compound & system & functional & remark & core-level shift (CLS) of Hf 4f7/2 referenced to Hf with 3 N and 5 C bonded neighbors in the isolated HfCp(NMe2)3 molecule [eV] & initial-state part of the Hf 4f7/2 shift (relative to Hf bonded to 3 N and 5 C in gaseous HfCp(NMe2)3) [eV] & final-state (screening) part of the Hf 4f7/2 shift (relative to Hf bonded to 3 N and 5 C in gaseous HfCp(NMe2)3) [eV] \\
\hline
hydroxylated monoclinic HfO2(-111), with 2.3 terminal OH and 2.3 bridging OH per nm² & Hf atom (in C9H17HfN2O3; bonded to 2 N and 5 C, and to 2 O of the surface) of the adsorbed product of the step O-Hf(C5H5)(NMe2)2* + O3 → O-Hf(C5H5)(NMe2)(NMeCH2-OOOH)* (earlier: HfCp(NMe2)3 binds at O-H and loses NMe2 as HNMe2), coverage 0.76 per nm² & r2SCAN ΔSCF on r2SCAN+rVV10 geometries & not checked against measurements; the product may have lower forms; less sure for a transition metal in a compound & 0.76 & 1.71 & -0.95 \\